{"formula": "4H-silicon carbide", "sg": "P63mc, hexagonal", "case": "holes", "xc": "r2SCAN+SOC", "Seebeck coefficient S at T = 900 K and doping concentration 1e+19 cm⁻³ [μV/K]": 546, "Seebeck coefficient S at T = 900 K and doping concentration 1e+20 cm⁻³ [μV/K]": 349, "Seebeck coefficient S at T = 900 K and doping concentration 1e+21 cm⁻³ [μV/K]": 160}
{"formula": "tantalum monoboride", "sg": "Cmcm, orthorhombic", "case": "holes", "xc": "r2SCAN+SOC", "remark": "The undoped crystal's own electrons and holes change the coefficient by 10 μV/K or more up to 10²¹ per cm³ at 300 K, up to 10²¹ at 600 K and up to 10²¹ at 900 K, and the second set's often at heavier doping and lower temperature too. Those values, of which some even have their sign reversed, hang on the overlap, and on giving electrons and holes the same relaxation time. r2SCAN can close a real gap. HSE06 gives these bands no gap", "Seebeck coefficient S at T = 900 K and doping concentration 1e+18 cm⁻³ [μV/K]": -34, "Seebeck coefficient S at T = 900 K and doping concentration 1e+19 cm⁻³ [μV/K]": -34, "Seebeck coefficient S at T = 900 K and doping concentration 1e+20 cm⁻³ [μV/K]": -34, "Seebeck coefficient S at T = 900 K and doping concentration 1e+21 cm⁻³ [μV/K]": -34}
{"formula": "KAu(SO4)2", "sg": "C2/c", "case": "holes", "xc": "r2SCAN+SOC", "remark": "The holes are so heavy that they may hop rather than move in bands, which the calculation assumes", "Seebeck coefficient S at T = 900 K and doping concentration 1e+18 cm⁻³ [μV/K]": 792, "Seebeck coefficient S at T = 900 K and doping concentration 1e+19 cm⁻³ [μV/K]": 594, "Seebeck coefficient S at T = 900 K and doping concentration 1e+20 cm⁻³ [μV/K]": 395, "Seebeck coefficient S at T = 900 K and doping concentration 1e+21 cm⁻³ [μV/K]": 191}
{"formula": "Sr3SnTe4", "sg": "P4/mmm, tetragonal", "case": "negative charge carriers (e⁻)", "xc": "r2SCAN+SOC", "remark": "The undoped crystal's own electrons and holes change the coefficient by 10 μV/K or more up to 10¹⁸ per cm³ at 900 K, and the second set's often at heavier doping and lower temperature too. Those values hang on the gap, and on giving electrons and holes the same relaxation time. r2SCAN usually makes a gap too narrow. HSE06 gives these bands a gap of 1.06 eV", "Seebeck coefficient S at T = 900 K and doping concentration 1e+18 cm⁻³ [μV/K]": -507, "Seebeck coefficient S at T = 900 K and doping concentration 1e+19 cm⁻³ [μV/K]": -394, "Seebeck coefficient S at T = 900 K and doping concentration 1e+20 cm⁻³ [μV/K]": -220, "Seebeck coefficient S at T = 900 K and doping concentration 1e+21 cm⁻³ [μV/K]": -91}
{"formula": "iridium diselenide", "sg": "Pnma, orthorhombic", "case": "negative charge carriers (e⁻)", "xc": "HSE06+SOC", "Seebeck coefficient S at T = 900 K and doping concentration 1e+18 cm⁻³ [μV/K]": 34, "Seebeck coefficient S at T = 900 K and doping concentration 1e+19 cm⁻³ [μV/K]": 34, "Seebeck coefficient S at T = 900 K and doping concentration 1e+20 cm⁻³ [μV/K]": 30, "Seebeck coefficient S at T = 900 K and doping concentration 1e+21 cm⁻³ [μV/K]": -10}
{"formula": "Zr2RuPdSb2", "sg": "I-42d", "case": "electrons", "xc": "r2SCAN+SOC", "remark": "The undoped crystal's own electrons and holes change the coefficient by 10 μV/K or more up to 10¹⁸ per cm³ at 900 K, and the second set's often at heavier doping and lower temperature too. Those values hang on the gap, and on giving electrons and holes the same relaxation time. HSE06 gives these bands a gap of 1.14 eV", "Seebeck coefficient S at T = 900 K and doping concentration 1e+18 cm⁻³ [μV/K]": -331, "Seebeck coefficient S at T = 900 K and doping concentration 1e+19 cm⁻³ [μV/K]": -471, "Seebeck coefficient S at T = 900 K and doping concentration 1e+20 cm⁻³ [μV/K]": -286, "Seebeck coefficient S at T = 900 K and doping concentration 1e+21 cm⁻³ [μV/K]": -117}
{"formula": "NaNbS2", "sg": "P63/mmc, hexagonal", "case": "holes", "xc": "HSE06+SOC", "Seebeck coefficient S at T = 900 K and doping concentration 1e+18 cm⁻³ [μV/K]": 565, "Seebeck coefficient S at T = 900 K and doping concentration 1e+19 cm⁻³ [μV/K]": 400, "Seebeck coefficient S at T = 900 K and doping concentration 1e+20 cm⁻³ [μV/K]": 221, "Seebeck coefficient S at T = 900 K and doping concentration 1e+21 cm⁻³ [μV/K]": 114}
{"formula": "BaZrN2", "sg": "P4/nmm, tetragonal", "case": "negative charge carriers (e⁻)", "xc": "r2SCAN+SOC", "Seebeck coefficient S at T = 900 K and doping concentration 1e+18 cm⁻³ [μV/K]": -557, "Seebeck coefficient S at T = 900 K and doping concentration 1e+19 cm⁻³ [μV/K]": -359, "Seebeck coefficient S at T = 900 K and doping concentration 1e+20 cm⁻³ [μV/K]": -165}
{"formula": "B3 magnesium telluride", "case": "holes", "xc": "HSE06+SOC", "Seebeck coefficient S at T = 900 K and doping concentration 1e+18 cm⁻³ [μV/K]": 701, "Seebeck coefficient S at T = 900 K and doping concentration 1e+19 cm⁻³ [μV/K]": 504, "Seebeck coefficient S at T = 900 K and doping concentration 1e+20 cm⁻³ [μV/K]": 309, "Seebeck coefficient S at T = 900 K and doping concentration 1e+21 cm⁻³ [μV/K]": 141}
{"formula": "CaZnO2", "sg": "Pnma", "case": "electrons", "xc": "HSE06+SOC", "Seebeck coefficient S at T = 900 K and doping concentration 1e+18 cm⁻³ [μV/K]": -508, "Seebeck coefficient S at T = 900 K and doping concentration 1e+19 cm⁻³ [μV/K]": -312, "Seebeck coefficient S at T = 900 K and doping concentration 1e+20 cm⁻³ [μV/K]": -136}
{"formula": "ZnGaAlO4", "sg": "Imma, orthorhombic", "case": "holes", "xc": "r2SCAN+SOC", "Seebeck coefficient S at T = 900 K and doping concentration 1e+18 cm⁻³ [μV/K]": 902, "Seebeck coefficient S at T = 900 K and doping concentration 1e+19 cm⁻³ [μV/K]": 704, "Seebeck coefficient S at T = 900 K and doping concentration 1e+20 cm⁻³ [μV/K]": 505, "Seebeck coefficient S at T = 900 K and doping concentration 1e+21 cm⁻³ [μV/K]": 308}
{"formula": "MgTi4(PO4)6", "sg": "R-3", "case": "holes", "xc": "r2SCAN+SOC", "Seebeck coefficient S at T = 900 K and doping concentration 1e+18 cm⁻³ [μV/K]": 726, "Seebeck coefficient S at T = 900 K and doping concentration 1e+19 cm⁻³ [μV/K]": 528, "Seebeck coefficient S at T = 900 K and doping concentration 1e+20 cm⁻³ [μV/K]": 330, "Seebeck coefficient S at T = 900 K and doping concentration 1e+21 cm⁻³ [μV/K]": 136}